| Crystal | Space group | Functional | Specific surface energy [J/m^2] |
|---|---|---|---|
| SrY2Rh9(0001) | R-3m | r2SCAN | 1.75 |
| Ta3WN4(10-10) | P-6m2 | PBEsol | 2.15 |